DFT results

α-cristobalite SiO2(101) with 4.9 single silanols per nm², band of the O-H stretch of weakly hydrogen-bonded OH bonded to Si (the lower in wavenumber of 2 such; 2 modes per cell) at the reacting site before the step Ru(chd)(CO)3 → Ru(chd)(CO)2* + CO (chd = 1,3-cyclohexadiene), 1.6 nm² cell / rev-vdW-DF2 (remark: such values missed their lab check in r2SCAN+rVV10) / intensity-weighted mean harmonic frequency: 3539 1/cm